With optB88-vdW//rev-vdW-DF2, we obtain for the reaction SiBr3Cl* → SiBr3* + Cl* on Si-terminated TiSi(210) (axes b < c < a) (remark: not checked against measurements) a reaction energy with each species adsorbed separately of -1.91 eV.
With RPBE//rev-vdW-DF2, we obtain for the reaction Ir(cyclo[CCH2CH2CHCHCH2CH2CH])(EtCp)* → Ir(EtCp)* + cyclo[CCH2CH2CHCHCH2CH2CH]* on Si-terminated IrSi(011) (axes b < a < c) (remark: this method puts whole depositions too far uphill) a reaction energy with each species adsorbed separately of -1.17 eV.